Computed values

Calculations on interstitial H$_2$ in a-InGaZnO with In:Ga:Zn = 1:3:6 (averaged over sites bordering voids) with HSE06 + transition-state theory with r2SCAN prefactors (remark: a learned potential made the glass; not checked against measurements) yield a log10 of the rate per second for H$_2$ converting to one H on a metal site and a hydroxyl, lowest-barrier path, charge 0, at 100 °C of 5.5, a log10 of the rate per second for H$_2$ converting to one H on a metal site and a hydroxyl, lowest-barrier path, charge 0, at 250 °C of 7.2 and a log10 of the rate per second for H$_2$ converting to one H on a metal site and a hydroxyl, lowest-barrier path, charge 0, at 400 °C of 8.2.
Calculations on the H$_2$ interstitial in amorphous Ga-Zn oxide with a cation ratio of Ga:Zn = 1:5 (averaged over sites bordering voids) with DD-PBE0 + transition-state theory with r2SCAN prefactors (remark: a learned potential made the glass; not checked against measurements) yield a lg of the lowest-barrier H$_2$ hop rate in s⁻¹ at 100 °C and charge 0 of 1.0, a lg of the lowest-barrier H$_2$ hop rate in s⁻¹ at 250 °C and charge 0 of 4.3 and a lg of the lowest-barrier H$_2$ hop rate in s⁻¹ at 400 °C and charge 0 of 6.0.
Calculations on H_O (one H on an O site) in amorphous In-Ga-Zn oxide with In:Ga:Zn = 5:1:6 (site average) with HSE06 (relaxed in HSE06) + transition-state theory with r2SCAN prefactors (remark: a learned potential made the glass; not checked against measurements; in r2SCAN it would probably ionise first at some sites) yield a log10 of the hop rate (s⁻¹) for the lowest-barrier jump of metal-bound H to form a hydroxyl, charge state +1, 100 °C of -1.0, a log10 of the hop rate (s⁻¹) for the lowest-barrier jump of metal-bound H to form a hydroxyl, charge state +1, 250 °C of 3.0 and a log10 of the hop rate (s⁻¹) for the lowest-barrier jump of metal-bound H to form a hydroxyl, charge state +1, 400 °C of 5.3.
Calculations on the H$_2$ interstitial in amorphous InGaZnO$_4$ with a low mass density of 4.75 g cm⁻³ (averaged over sites bordering voids) with HSE06 (relaxed in HSE06) + transition-state theory with r2SCAN prefactors (remark: a learned potential made the glass; not checked against measurements) yield a log10 of the rate per second for H$_2$ converting to one H on a metal site and a hydroxyl, lowest-barrier path, charge 0, at 100 °C of 6.9, a log10 of the rate per second for H$_2$ converting to one H on a metal site and a hydroxyl, lowest-barrier path, charge 0, at 250 °C of 8.2 and a log10 of the rate per second for H$_2$ converting to one H on a metal site and a hydroxyl, lowest-barrier path, charge 0, at 400 °C of 8.8.
With HSE06 + transition-state theory with r2SCAN prefactors, we obtain for interstitial H in non-crystalline In-Ga oxide of metal ratio In:Ga = 3:1 (site average) (remark: a learned potential made the glass; not checked against measurements; in r2SCAN it would probably ionise first at some sites) a log10 hopping rate [s⁻¹], easiest (lowest-E$_a$) H hop among metals, charge -1, 100 °C of 3.2, a log10 hopping rate [s⁻¹], easiest (lowest-E$_a$) H hop among metals, charge -1, 250 °C of 6.0 and a log10 hopping rate [s⁻¹], easiest (lowest-E$_a$) H hop among metals, charge -1, 400 °C of 7.5.
Calculations on H_O (one H on an O site) in amorphous In-Ga-Zn oxide with In:Ga:Zn = 1:4:1 (site average) with r2SCAN + transition-state theory (remark: a learned potential made the glass; not checked against measurements) yield a log10 hopping rate [s⁻¹], easiest (lowest-E$_a$) H hop among metals, charge +1, 100 °C of -13.4, a log10 hopping rate [s⁻¹], easiest (lowest-E$_a$) H hop among metals, charge +1, 250 °C of -5.7 and a log10 hopping rate [s⁻¹], easiest (lowest-E$_a$) H hop among metals, charge +1, 400 °C of -1.5.
Calculations on a V_O filled by two H in amorphous Ga-Zn-O, Ga:Zn = 2:1 (site average) with r2SCAN + transition-state theory (remark: a learned potential made the glass; not checked against measurements) yield a log₁₀(k/s⁻¹), 2 M–H → M–H + hydroxyl via the lowest barrier, charge state 0, 100 °C of -8.3, a log₁₀(k/s⁻¹), 2 M–H → M–H + hydroxyl via the lowest barrier, charge state 0, 250 °C of -2.1 and a log₁₀(k/s⁻¹), 2 M–H → M–H + hydroxyl via the lowest barrier, charge state 0, 400 °C of 1.4.
Calculations on an O vacancy holding two H in amorphous In-Ga-Zn oxide (In:Ga:Zn = 2:1:2) (mean over sites) with HSE06 (relaxed in HSE06) + transition-state theory with r2SCAN prefactors (remark: a learned potential made the glass; not checked against measurements; a larger cell would probably lower r2SCAN's barrier at some sites) yield a log10 k, k in s⁻¹, for the lowest-barrier conversion of two H on metals into H$_2$, charge state 0, 100 °C of -7.3, a log10 k, k in s⁻¹, for the lowest-barrier conversion of two H on metals into H$_2$, charge state 0, 250 °C of -1.4 and a log10 k, k in s⁻¹, for the lowest-barrier conversion of two H on metals into H$_2$, charge state 0, 400 °C of 1.9.
With HISS + transition-state theory with r2SCAN prefactors, we obtain for an O vacancy holding two H in amorphous In-Ga-Zn oxide (In:Ga:Zn = 3:1:2) (site average) (remark: a learned potential made the glass; not checked against measurements; in r2SCAN it would probably ionise first at some sites; a larger cell would probably lower r2SCAN's barrier at some sites) a log₁₀(k/s⁻¹), 2 M–H → M–H + hydroxyl via the lowest barrier, charge state 0, 100 °C of -4.2, a log₁₀(k/s⁻¹), 2 M–H → M–H + hydroxyl via the lowest barrier, charge state 0, 250 °C of 0.7 and a log₁₀(k/s⁻¹), 2 M–H → M–H + hydroxyl via the lowest barrier, charge state 0, 400 °C of 3.4.
Calculations on an O vacancy holding two H in amorphous In-Ga-Zn oxide (In:Ga:Zn = 5:1:3) (site average) with DD-PBE0 + transition-state theory with r2SCAN prefactors (remark: a learned potential made the glass; not checked against measurements) yield a log10 hopping rate [s⁻¹], easiest (lowest-E$_a$) H hop among metals, charge 0, 100 °C of 2.3, a log10 hopping rate [s⁻¹], easiest (lowest-E$_a$) H hop among metals, charge 0, 250 °C of 5.5 and a log10 hopping rate [s⁻¹], easiest (lowest-E$_a$) H hop among metals, charge 0, 400 °C of 7.3.
Calculations on interstitial H in amorphous In-Ga-Zn-O with an In:Ga:Zn atomic ratio of 2:3:1 (site average) with r2SCAN + transition-state theory (remark: a learned potential made the glass; not checked against measurements; in r2SCAN it would probably ionise first at some sites) yield a log10 hopping rate [s⁻¹], easiest (lowest-E$_a$) H hop among metals, charge -1, 100 °C of 0.9, a log10 hopping rate [s⁻¹], easiest (lowest-E$_a$) H hop among metals, charge -1, 250 °C of 4.5 and a log10 hopping rate [s⁻¹], easiest (lowest-E$_a$) H hop among metals, charge -1, 400 °C of 6.4.
With HSE06 (relaxed in HSE06) + transition-state theory with r2SCAN prefactors, we obtain for interstitial H in amorphous In-Ga-Zn oxide (In:Ga:Zn = 1:2:1) (mean over sites) (remark: a learned potential made the glass; not checked against measurements; in r2SCAN it would probably ionise first at some sites) a log10 hopping rate [s⁻¹], easiest (lowest-E$_a$) H hop among metals, charge -1, 100 °C of 1.6, a log10 hopping rate [s⁻¹], easiest (lowest-E$_a$) H hop among metals, charge -1, 250 °C of 4.9 and a log10 hopping rate [s⁻¹], easiest (lowest-E$_a$) H hop among metals, charge -1, 400 °C of 6.7.
Calculations on oxygen vacancy in 2:1:3 amorphous In-Ga-Zn oxide (In:Ga:Zn cation ratio) (site average) with DD-PBE0 + transition-state theory with r2SCAN prefactors (remark: a learned potential made the glass; not checked against measurements) yield a log10 vacancy hopping rate [s⁻¹], lowest-E$_a$ jump, charge +2, 100 °C of 5.5, a log10 vacancy hopping rate [s⁻¹], lowest-E$_a$ jump, charge +2, 250 °C of 7.7 and a log10 vacancy hopping rate [s⁻¹], lowest-E$_a$ jump, charge +2, 400 °C of 8.8.
Calculations on a V_O filled by two H in amorphous In-Ga-O, In:Ga = 2:1 (site average) with HSE06 + transition-state theory with r2SCAN prefactors (remark: a learned potential made the glass; not checked against measurements; only 4 of 8 sites gave a value; in r2SCAN it would probably ionise first at some sites) yield a log₁₀(k/s⁻¹), 2 M–H → M–H + hydroxyl via the lowest barrier, charge state 0, 100 °C of -3.6, a log₁₀(k/s⁻¹), 2 M–H → M–H + hydroxyl via the lowest barrier, charge state 0, 250 °C of 1.3 and a log₁₀(k/s⁻¹), 2 M–H → M–H + hydroxyl via the lowest barrier, charge state 0, 400 °C of 4.0.
With HISS + transition-state theory with r2SCAN prefactors, we obtain for the H$_2$ interstitial in amorphous In-Zn oxide with a cation ratio of In:Zn = 1:3 (averaged over sites bordering voids) (remark: a learned potential made the glass; not checked against measurements) a log10 of the rate per second for H$_2$ converting to one H on a metal site and a hydroxyl, lowest-barrier path, charge 0, at 100 °C of 7.4, a log10 of the rate per second for H$_2$ converting to one H on a metal site and a hydroxyl, lowest-barrier path, charge 0, at 250 °C of 8.7 and a log10 of the rate per second for H$_2$ converting to one H on a metal site and a hydroxyl, lowest-barrier path, charge 0, at 400 °C of 9.5.
With HSE06 (relaxed in HSE06) + transition-state theory with r2SCAN prefactors, we obtain for an O vacancy holding one H in amorphous In-Ga oxide (In:Ga = 1:2) (mean over sites) (remark: a learned potential made the glass; not checked against measurements) a log10 of the hop rate (s⁻¹) for the lowest-barrier jump of metal-bound H to form a hydroxyl, charge state +1, 100 °C of -2.5, a log10 of the hop rate (s⁻¹) for the lowest-barrier jump of metal-bound H to form a hydroxyl, charge state +1, 250 °C of 2.0 and a log10 of the hop rate (s⁻¹) for the lowest-barrier jump of metal-bound H to form a hydroxyl, charge state +1, 400 °C of 4.6.
Calculations on an O vacancy in amorphous In-Ga-Zn oxide (In:Ga:Zn = 3:1:1) (mean over sites) with DD-PBE0 + transition-state theory with r2SCAN prefactors (remark: a learned potential made the glass; not checked against measurements) yield a log10 vacancy hopping rate [s⁻¹], lowest-E$_a$ jump, charge +2, 100 °C of 5.2, a log10 vacancy hopping rate [s⁻¹], lowest-E$_a$ jump, charge +2, 250 °C of 7.4 and a log10 vacancy hopping rate [s⁻¹], lowest-E$_a$ jump, charge +2, 400 °C of 8.7.
With HSE06 (relaxed in HSE06) + transition-state theory with r2SCAN prefactors, we obtain for an O vacancy holding two H in amorphous In-Ga-Zn oxide (In:Ga:Zn = 2:1:1) (site average) (remark: a learned potential made the glass; not checked against measurements) a log10 hopping rate [s⁻¹], easiest (lowest-E$_a$) H hop among metals, charge 0, 100 °C of 6.0, a log10 hopping rate [s⁻¹], easiest (lowest-E$_a$) H hop among metals, charge 0, 250 °C of 8.1 and a log10 hopping rate [s⁻¹], easiest (lowest-E$_a$) H hop among metals, charge 0, 400 °C of 9.2.
With r2SCAN + transition-state theory, we obtain for interstitial H in amorphous In-Ga-Zn oxide (In:Ga:Zn = 4:1:1) (mean over sites) (remark: a learned potential made the glass; not checked against measurements; in r2SCAN it would probably ionise first at some sites) a log10 hopping rate [s⁻¹], easiest (lowest-E$_a$) H hop among metals, charge -1, 100 °C of 1.8, a log10 hopping rate [s⁻¹], easiest (lowest-E$_a$) H hop among metals, charge -1, 250 °C of 5.1 and a log10 hopping rate [s⁻¹], easiest (lowest-E$_a$) H hop among metals, charge -1, 400 °C of 6.9.
Calculations on an O vacancy in amorphous In-Ga-Zn oxide (In:Ga:Zn = 10:1:1) (mean over sites) with HISS + transition-state theory with r2SCAN prefactors (remark: a learned potential made the glass; not checked against measurements) yield a log10 vacancy hopping rate [s⁻¹], lowest-E$_a$ jump, charge +2, 100 °C of 5.3, a log10 vacancy hopping rate [s⁻¹], lowest-E$_a$ jump, charge +2, 250 °C of 7.5 and a log10 vacancy hopping rate [s⁻¹], lowest-E$_a$ jump, charge +2, 400 °C of 8.8.
With HSE06 (relaxed in HSE06) + transition-state theory with r2SCAN prefactors, we obtain for an interstitial H2 molecule in amorphous In-Zn oxide (In:Zn = 2:1) (mean over sites beside voids) (remark: a learned potential made the glass; not checked against measurements; only 4 of 8 sites gave a value) a log10 of the lowest-barrier hop's rate per second (charge 0, from one H on metal and a hydroxyl to H2, at 100 °C) of 4.5, a log10 of the lowest-barrier hop's rate per second (charge 0, from one H on metal and a hydroxyl to H2, at 250 °C) of 7.0 and a log10 of the lowest-barrier hop's rate per second (charge 0, from one H on metal and a hydroxyl to H2, at 400 °C) of 8.4.
Calculations on interstitial H$_2$ in a-InGaZnO with In:Ga:Zn = 2:2:1 (averaged over sites bordering voids) with DD-PBE0 + transition-state theory with r2SCAN prefactors (remark: a learned potential made the glass; not checked against measurements) yield a lg of the lowest-barrier H$_2$ hop rate in s⁻¹ at 100 °C and charge 0 of 2.6, a lg of the lowest-barrier H$_2$ hop rate in s⁻¹ at 250 °C and charge 0 of 5.5 and a lg of the lowest-barrier H$_2$ hop rate in s⁻¹ at 400 °C and charge 0 of 7.0.
With HSE06 + transition-state theory with r2SCAN prefactors, we obtain for interstitial H in amorphous In-Ga-Zn-O with an In:Ga:Zn atomic ratio of 4:2:3 (site average) (remark: a learned potential made the glass; not checked against measurements; only 10 of 24 sites gave a value; a larger cell would probably lower r2SCAN's barrier at most sites) a log10 of the hop rate (s⁻¹) for the lowest-barrier jump of metal-bound H to form a hydroxyl, charge state -1, 100 °C of -1.3, a log10 of the hop rate (s⁻¹) for the lowest-barrier jump of metal-bound H to form a hydroxyl, charge state -1, 250 °C of 2.9 and a log10 of the hop rate (s⁻¹) for the lowest-barrier jump of metal-bound H to form a hydroxyl, charge state -1, 400 °C of 5.2.
Calculations on an interstitial H2 molecule in amorphous Ga2O3 (mean over sites beside voids) with HSE06 (relaxed in HSE06) + transition-state theory with r2SCAN prefactors (remark: a learned potential made the glass; not checked against measurements) yield a lg of the lowest-barrier H$_2$ hop rate in s⁻¹ at 100 °C and charge 0 of -7.6, a lg of the lowest-barrier H$_2$ hop rate in s⁻¹ at 250 °C and charge 0 of -2.0 and a lg of the lowest-barrier H$_2$ hop rate in s⁻¹ at 400 °C and charge 0 of 1.0.
With DD-PBE0 + transition-state theory with r2SCAN prefactors, we obtain for V_O in a-Ga-Zn-O (Ga:Zn = 1:2) (site average) (remark: a learned potential made the glass; not checked against measurements) a log10 vacancy hopping rate [s⁻¹], lowest-E$_a$ jump, charge +2, 100 °C of 2.7, a log10 vacancy hopping rate [s⁻¹], lowest-E$_a$ jump, charge +2, 250 °C of 5.7 and a log10 vacancy hopping rate [s⁻¹], lowest-E$_a$ jump, charge +2, 400 °C of 7.4.
With r2SCAN + transition-state theory, we obtain for a V_O filled by two H in amorphous Ga-Zn-O, Ga:Zn = 5:1 (site average) (remark: a learned potential made the glass; not checked against measurements) a log10 k, k in s⁻¹, for the lowest-barrier conversion of two H on metals into H$_2$, charge state 0, 100 °C of -5.1, a log10 k, k in s⁻¹, for the lowest-barrier conversion of two H on metals into H$_2$, charge state 0, 250 °C of 0.1 and a log10 k, k in s⁻¹, for the lowest-barrier conversion of two H on metals into H$_2$, charge state 0, 400 °C of 3.0.
Calculations on the H$_2$ interstitial in amorphous In-Zn oxide with a cation ratio of In:Zn = 5:1 (averaged over sites bordering voids) with HSE06 (relaxed in HSE06) + transition-state theory with r2SCAN prefactors (remark: a learned potential made the glass; not checked against measurements) yield a log10 of the rate per second for H$_2$ converting to one H on a metal site and a hydroxyl, lowest-barrier path, charge 0, at 100 °C of 4.1, a log10 of the rate per second for H$_2$ converting to one H on a metal site and a hydroxyl, lowest-barrier path, charge 0, at 250 °C of 6.5 and a log10 of the rate per second for H$_2$ converting to one H on a metal site and a hydroxyl, lowest-barrier path, charge 0, at 400 °C of 7.8.
With HSE06 + transition-state theory with r2SCAN prefactors, we obtain for V_O in a-Ga-Zn-O (Ga:Zn = 1:1) (site average) (remark: a learned potential made the glass; not checked against measurements) a log10 vacancy hopping rate [s⁻¹], lowest-E$_a$ jump, charge +2, 100 °C of 2.5, a log10 vacancy hopping rate [s⁻¹], lowest-E$_a$ jump, charge +2, 250 °C of 5.5 and a log10 vacancy hopping rate [s⁻¹], lowest-E$_a$ jump, charge +2, 400 °C of 7.2.
With DD-PBE0 + transition-state theory with r2SCAN prefactors, we obtain for oxygen vacancy in 1:3:2 amorphous In-Ga-Zn oxide (In:Ga:Zn cation ratio) (site average) (remark: a learned potential made the glass; not checked against measurements; in r2SCAN it would probably ionise first at most sites; a larger cell would probably lower r2SCAN's barrier at some sites) a log10 vacancy hopping rate [s⁻¹], lowest-E$_a$ jump, charge 0, 100 °C of -5.2, a log10 vacancy hopping rate [s⁻¹], lowest-E$_a$ jump, charge 0, 250 °C of 0.2 and a log10 vacancy hopping rate [s⁻¹], lowest-E$_a$ jump, charge 0, 400 °C of 3.2.
With DD-PBE0 + transition-state theory with r2SCAN prefactors, we obtain for an O vacancy holding two H in amorphous In-Ga-Zn oxide (In:Ga:Zn = 1:1:2) (mean over sites) (remark: a learned potential made the glass; not checked against measurements; in r2SCAN it would probably ionise first at some sites) a log₁₀(k/s⁻¹), 2 M–H → M–H + hydroxyl via the lowest barrier, charge state 0, 100 °C of -1.2, a log₁₀(k/s⁻¹), 2 M–H → M–H + hydroxyl via the lowest barrier, charge state 0, 250 °C of 2.9 and a log₁₀(k/s⁻¹), 2 M–H → M–H + hydroxyl via the lowest barrier, charge state 0, 400 °C of 5.2.
With HSE06 + transition-state theory with r2SCAN prefactors, we obtain for a V_O filled by two H in amorphous In-Zn-O, In:Zn = 1:2 (site average) (remark: a learned potential made the glass; not checked against measurements) a log10 hopping rate [s⁻¹], easiest (lowest-E$_a$) H hop among metals, charge 0, 100 °C of 5.9, a log10 hopping rate [s⁻¹], easiest (lowest-E$_a$) H hop among metals, charge 0, 250 °C of 8.0 and a log10 hopping rate [s⁻¹], easiest (lowest-E$_a$) H hop among metals, charge 0, 400 °C of 9.2.
Calculations on an O vacancy holding two H in amorphous In-Ga-Zn oxide (In:Ga:Zn = 1:1:4) (mean over sites) with DD-PBE0 + transition-state theory with r2SCAN prefactors (remark: a learned potential made the glass; not checked against measurements; a larger cell would probably lower r2SCAN's barrier at some sites) yield a log10 k, k in s⁻¹, for the lowest-barrier conversion of two H on metals into H$_2$, charge state 0, 100 °C of -8.6, a log10 k, k in s⁻¹, for the lowest-barrier conversion of two H on metals into H$_2$, charge state 0, 250 °C of -2.3 and a log10 k, k in s⁻¹, for the lowest-barrier conversion of two H on metals into H$_2$, charge state 0, 400 °C of 1.2.